Formula; Space group; Case; Functional; Electron work function [eV]
Ca5Si3; P63/mcm; (10-12) surface; r2SCAN meta-GGA; 3.13